Within r2SCAN+rVV10, N2 adsorbed on the clean Pt(111) surface (undissociated, 0.94 molecules/nm²) is found to have a shortest N(adsorbate)-Pt(surface) bond length of 1.95 Å and a largest change in N–N bond distance upon adsorption of 0.012 Å.